Computed values

Ga₇P₄Sb₃ in Cm, monoclinic, Cm site ordering, fraction of unlike pairs = 48% by PBEsol => calculated smallest direct gap 0.146 eV